{"formula": "ordered W0.5Mo0.5S1.25Se0.75", "sg": "P3m1, no. 156", "case": "neutral V_Mo defect (site 2 of 2), vs. pure elements, 36 atoms/cell", "xc": "r²SCAN+rVV10", "remark": "doubtful: it includes the strain energy of another functional's geometry", "defect formation energy [eV]": 6.05}
{"formula": "sodium tetrafluoroaurate (NaAuF4)", "sg": "I4/mcm, no. 140", "case": "neutral V_F defect, vs. pure elements, 24 atoms/cell", "xc": "PBE", "remark": "doubtful: it includes the strain energy of another functional's geometry", "defect formation energy [eV]": 2.66}
{"formula": "Ti3AlC", "sg": "Pm-3m", "case": "neutral C vacancy, 40-atom cell, from the pure elements", "xc": "r2SCAN", "defect formation energy [eV]": 2.48}
{"formula": "In3GaTe2Se2", "sg": "P3m1", "case": "neutral Se-on-Te antisite (next to 3 In), 32-atom cell, from the pure elements", "xc": "PBE+D3(BJ)", "defect formation energy [eV]": -0.53}
{"formula": "strontium palladium germanide (SrPd2Ge2)", "sg": "I4/mmm, no. 139", "case": "neutral Sr_i defect, vs. pure elements, 25 atoms/cell", "xc": "PBEsol", "defect formation energy [eV]": 3.31}
{"formula": "sodalite-type magnesium oxide", "case": "neutral Mg_i defect, 24-site supercell, μ_Mg at the Mg-rich limit", "xc": "PBEsol+D3(BJ)", "defect formation energy [eV]": 1.43}
{"formula": "GaAlP2", "sg": "Pmn21", "case": "neutral Al interstitial, 32-atom cell, from the pure elements", "xc": "PET-OMat-S (machine-learned potential)", "defect formation energy [eV]": 3.30}
{"formula": "ordered Ge0.375Si0.625", "sg": "Cm, no. 8", "case": "neutral V_Ge defect (next to 1 Ge and 3 Si), 32-site supercell, μ_Ge at the Ge-rich limit", "xc": "LDA", "defect formation energy [eV]": 2.86}
{"formula": "AlGa5P2As4", "sg": "Pm, no. 6", "case": "neutral V_As defect (site 2 of 4), vs. pure elements, 24 atoms/cell", "xc": "PBEsol", "defect formation energy [eV]": 2.96}
{"formula": "ordered Na0.5Li0.5Ba3N", "sg": "P-6m2, no. 187", "case": "neutral Ba_i defect, vs. pure elements, 30 atoms/cell", "xc": "PBEsol", "defect formation energy [eV]": 1.05}
{"formula": "ordered Mg0.5Zn0.5GeO3", "sg": "R3, no. 146", "case": "neutral V_Ge defect (site 1 of 2), vs. pure elements, 40 atoms/cell", "xc": "PBE", "defect formation energy [eV]": 9.88}
{"formula": "ZnBaAsF", "sg": "P4/nmm, no. 129", "case": "neutral V_Ba defect, vs. pure elements, 32 atoms/cell", "xc": "PBE", "remark": "doubtful: it includes the strain energy of another functional's geometry", "defect formation energy [eV]": 5.75}
{"formula": "ZrGe5N8", "sg": "R-3m, no. 166", "case": "neutral N_i defect, vs. pure elements, 28 atoms/cell", "xc": "SevenNet-l3i5 (machine-learned potential)", "defect formation energy [eV]": 2.14}
{"formula": "rhenium nitride tetrachloride (ReNCl4)", "sg": "I4, no. 79", "case": "neutral V_Re defect, vs. pure elements, 24 atoms/cell", "xc": "SevenNet-0 (machine-learned potential)", "remark": "doubtful: it includes the strain energy of another functional's geometry", "defect formation energy [eV]": 5.84}
{"formula": "tungsten molybdenum sulfide (WMo2S6)", "case": "neutral V_S defect in a sheet, vs. pure elements, 36 atoms/cell", "xc": "PBE", "remark": "doubtful: it includes the strain energy of another functional's geometry", "defect formation energy [eV]": 2.53}
{"formula": "Hf3S5Te", "case": "neutral Hf vacancy (6-fold site) in a sheet, 27-atom cell, from the pure elements", "xc": "PBE", "defect formation energy [eV]": 6.01}
{"formula": "TaNbN", "sg": "P3m1", "case": "neutral Nb-on-Ta antisite, 27-atom cell, from the pure elements", "xc": "PET-OMat-S (machine-learned potential)", "defect formation energy [eV]": 0.08}
{"formula": "ZnGePAs", "sg": "R3m, no. 160", "case": "neutral Zn_i defect, vs. pure elements, 28 atoms/cell", "xc": "PET-OMat-S (machine-learned potential)", "defect formation energy [eV]": 0.42}
{"formula": "Hf2TiVO8", "sg": "P1", "case": "neutral V-on-Hf antisite (site 2 of 2), 36-atom cell, from the pure elements", "xc": "PBEsol", "remark": "doubtful: it relaxed to a cell whose proportions differ from the given one's by over 8%", "defect formation energy [eV]": 3.04}
{"formula": "Pb2SnTiO6", "sg": "P4mm", "case": "neutral Pb vacancy, 40-atom cell, from the pure elements", "xc": "LDA", "remark": "doubtful: it includes the strain energy of another functional's geometry", "defect formation energy [eV]": 4.61}
{"formula": "hafnium zirconium selenide (Hf2ZrSe6)", "sg": "C2/m, no. 12", "case": "neutral Zr_Hf defect, vs. pure elements, 27 atoms/cell", "xc": "PBE+D3(BJ)", "defect formation energy [eV]": -0.05}
{"formula": "calcium tin selenide (Ca3SnSe4)", "sg": "Pmmm, no. 47", "case": "neutral Sn_Se defect (site 3 of 3), vs. pure elements, 32 atoms/cell", "xc": "PBEsol", "defect formation energy [eV]": 3.83}
{"formula": "ordered W0.5Mo0.5S2", "sg": "R3m, no. 160", "case": "neutral V_W defect, vs. pure elements, 24 atoms/cell", "xc": "LDA", "remark": "doubtful: it includes the strain energy of another functional's geometry", "defect formation energy [eV]": 6.61}
{"formula": "ordered In0.5Ga0.5AlO3", "sg": "R3, no. 146", "case": "neutral V_O defect (3-fold site), vs. pure elements, 40 atoms/cell", "xc": "MACE-MPA-0 (machine-learned potential)", "defect formation energy [eV]": 6.07}
{"formula": "Ga2Al2GeO8", "sg": "C2/m", "case": "neutral O interstitial, 39-atom cell, from the pure elements", "xc": "WC", "remark": "doubtful: it includes the strain energy of another functional's geometry", "defect formation energy [eV]": 2.46}
{"formula": "brownmillerite barium indate", "case": "neutral V_In defect (4-fold site), vs. pure elements, 36 atoms/cell", "xc": "PBEsol", "defect formation energy [eV]": 6.98}
{"formula": "SnTiS3Se", "sg": "P3m1, no. 156", "case": "neutral Se_S defect (site 1 of 6), vs. pure elements, 36 atoms/cell", "xc": "r²SCAN+D3(BJ)", "defect formation energy [eV]": 0.41}
{"formula": "gallium(II) sulfide (GaS)", "sg": "R-3m, no. 166", "case": "neutral S_i defect, 28-site supercell, μ_S at the S-rich limit", "xc": "PBE+D3(BJ)", "defect formation energy [eV]": 1.75}
{"formula": "titanium platinum nickel silicide (Ti2PtNiSi2)", "sg": "Pmc21, no. 26", "case": "neutral V_Ti defect (next to 4 Ni, 2 Pt, 5 Si and 4 Ti), vs. pure elements, 24 atoms/cell", "xc": "PBE", "defect formation energy [eV]": 3.23}
{"formula": "α-gallium fluoride", "case": "neutral Ga_i defect, 32-site supercell, μ_F at the F-rich limit", "xc": "WC", "remark": "doubtful: it includes the strain energy of another functional's geometry", "defect formation energy [eV]": 13.77}
{"formula": "indium gallium aluminum nitride (In4GaAlN6)", "sg": "P3m1, no. 156", "case": "neutral V_In defect (site 3 of 4), vs. pure elements, 36 atoms/cell", "xc": "SevenNet-0 (machine-learned potential)", "defect formation energy [eV]": 5.86}
{"formula": "ordered Hf0.5Zr0.5O2", "sg": "Pc, no. 7", "case": "neutral Zr_i defect, vs. pure elements, 24 atoms/cell", "xc": "optB88-vdW", "remark": "doubtful: it includes the strain energy of another functional's geometry", "defect formation energy [eV]": 4.23}